When an added Sn atom (bonded to 6 O at 2.01 to 2.14 Å; 3.0 Å into the amorphous InGaZnO4 from the interface) at Sn on Ga's site with added F (charge 0; 2.8 Å into the amorphous InGaZnO4 from the interface) in a stack of amorphous Al2O3 on amorphous InGaZnO4 is calculated with HSE06 (remark: one small model of the interface; includes a wider rearrangement of the stack), the IAO partial charge on Sn in the ground state is 1.73 e.